First-principles data

According to EAM (force field), TaW2 [P63/mmc] has a Hill-averaged shear modulus GH of 95.91 GPa, an E_VRH of 253.3 GPa, a c11 of 380.9 GPa, a c12 of 165.3 GPa, a c13 of 168.3 GPa and a c33 of 354.3 GPa.

According to AM05, N2YZr [P4/mmm] has a heat of formation of -2.00 eV/atom.

According to SCAN+rVV10, CsSe2Sm [R-3m] has a cell volume per atom of 33.8 Å³/atom.

According to DFT (PBEsol), Ir3PdSi4Sm2 [P-4m2] has a heat of formation of -0.95 eV/atom.

According to r2SCAN meta-GGA, Cd5S3Te2 [Imm2] (+1.5% biaxial strain in the (010) plane, other dimensions held) has a calculated lowest direct bandgap of 0.669 eV.

According to PET-MAD-S 1.6 (machine-learned potential), BaCdSeTe [R3m] has a c11 of 47.35 GPa, a c12 of 50.02 GPa, a c13 of 32.28 GPa, a c33 of 64.86 GPa and a c44 of 11.26 GPa.

According to RPA@r²SCAN, Cr2NiB2 [Immm] has a heat of formation of -0.35 eV/atom.

According to OFR2, CrTi2MoN4 [R3m] (on the lattice of CrTi2ZrN4) has a magnetic moment of 0.24 Bohr magnetons per atom.